Task: estimate the rMS-RPBEl result for Mn2FeGaN [P4/mmm].
Answer: calculated energy band gap 0.0 eV

Q: What does HSE06 hybrid DFT give for Mn₅Ni [P6̄2m]?
A: The average volume per atom is 10 A^3/atom.

Task: estimate the GW (G₀W₀@PBE) result for HfTiS4 [I-4].
Answer: calculated energy band gap 3.0 eV

Q: What does rev-vdW-DF2 give for VNi [Pm-3m] (remark: doubtful: the cell is unstable against strain in DFT)?
A: The elastic tensor component C11 is 147.9 GPa, the elastic tensor component C12 is 213.8 GPa and the elastic tensor component C44 is 75.23 GPa.

Task: estimate the DFT (PBEsol) result for Zr2VMnGe2 [P-4m2] (remark: doubtful).
Answer: average DOS within approximately ±0.2 eV of the Fermi level 0.556 states/eV per atom, electron spin polarization in an energy window around E_F 13.10 %, highest spin magnetic moment among all atomic sites 1.952 Bohr magnetons, magnetocrystalline anisotropy energy E_MCA (positive favors an easy axis) 0.012 meV/atom, MCA energy density (+ easy axis, − easy plane) 0.122 MJ/m³ and m_L (most magnetic element) 0.019 Bohr magnetons

Q: What does HSE06 hybrid DFT give for Cu4Si2TeSe5 [Cm]?
A: The calculated smallest valence-to-conduction band gap at the same k-point is 0.868 eV.

Task: estimate the vdW-DF-cx result for Mo₃WSe₁₂ [Cm] (remark: doubtful: it includes the strain energy of another functional's geometry).
Answer: enthalpy of formation -0.1 eV/atom

Task: estimate the r²SCAN-L result for V₂Si [I4/mmm].
Answer: average volume per atom 13 A^3/atom

Task: estimate the r2SCAN meta-GGA result for Cs₂U₂O₇ [C2/m] (biaxially strained by +1.5% in the (001) plane).
Answer: lowest zone-center optical phonon frequency (negative if imaginary) 42.33 cm^-1, ⟨ε_∞⟩ 3.701 and n_∞ (orientational average) 1.924

Q: What does DFT (PBEsol) give for Lu₃TiO [P4/mmm] (with the lattice vectors of Gd₃TiO)?
A: The electron spin polarization in an energy window around E_F is 2.18 %.

Q: What does HSE06 hybrid DFT give for PbCdF₄ [P4/mmm] (at a pressure of 15 GPa) (remark: doubtful)?
A: The directional harmonic mean hole mass ⟨1/m_h*⟩⁻¹ is 2.097 mₑ.

Task: estimate the r²SCAN+D3(BJ) result for Sn₂S₃Te [P3m1].
Answer: enthalpy of formation -0.4 eV/atom

Q: What does DFT-LDA give for B₂SbAs [Cm]?
A: The calculated energy band gap is 0.6 eV.

Q: What does DFT-LDA give for CdNi2Al [P4/mmm]?
A: The average DOS within approximately ±0.2 eV of the Fermi level is 0.511 states/eV per atom and the ⟨v_F⟩ is 5.557 10⁵ m/s.

Task: estimate the DFT (PBEsol) result for Mo₆IrRh [Pm3̄].
Answer: average volume per atom 15 A^3/atom

Q: What does rSCAN give for Co₃Ni [P6̄m2]?
A: The average DOS within approximately ±0.2 eV of the Fermi level is 0.764 states/eV per atom, the ⟨v_F⟩ is 3.716 10⁵ m/s, the electron spin polarization in an energy window around E_F is -66.90 % and the highest spin magnetic moment among all atomic sites is 1.807 Bohr magnetons.

Q: What does DFT-LDA give for FePdSe₄ [C2/m] (UUD spin structure)?
A: The calculated energy band gap is 0.0 eV.

Q: What does N12 give for AgCuHgGeS₄ [Ama2] (remark: doubtful: it includes the strain energy of another functional's geometry)?
A: The enthalpy of formation is -0.1 eV/atom.

Q: What does HSE06 hybrid DFT give for MgIn₃ [Pm3̄m]?
A: The calculated energy band gap is 0.0 eV.

Q: What does HSE06 hybrid DFT give for Sn₃GeTe₄ [P2/c] (under uniaxial strain of -1.5% in the [001] direction)?
A: The calculated smallest valence-to-conduction band gap at the same k-point is 0.253 eV and the median energy of optical excitations is 1.705 eV.

Task: estimate the r2SCAN meta-GGA result for RuNi₂Al₃ [P3̄m1].
Answer: average DOS within approximately ±0.2 eV of the Fermi level 0.490 states/eV per atom

Q: What does DFT (PBEsol) give for Co₂PtNi [Amm2] (biaxially strained by -1.5% in the (100) plane)?
A: The highest spin magnetic moment among all atomic sites is 1.855 Bohr magnetons.

Q: What does HSE06 hybrid DFT give for Mg₂Zn₃S₂Te₃ [R3m] (under uniaxial strain of -2% in the [11̄00] direction)?
A: The a-axis lattice constant is 4.159 Å, the c lattice constant is 52.23 Å, the D_calc is 4.343 g cm⁻³, the ⟨d_NN⟩ is 2.492 Å, the distance from sulfur to the closest atom in its first coordination shell is 2.344 Å and the distance from S to its farthest first-shell neighbor is 2.516 Å.

Task: estimate the r2SCAN meta-GGA result for ZnIn₂SnN₄ [Pm] (with the lattice vectors of ZnGa₂SnN₄).
Answer: ⟨d_NN⟩ 1.966 Å and mean bond length between the In site and its 4 nearest neighbours 2.044 Å